ordered MgSbS2Br0.5Cl0.5 (No. 8) by DFT (r2SCAN) -> volume 23 Å³/atom
Zr2CO (Pmma) by rSCAN -> volume 13 Å³/atom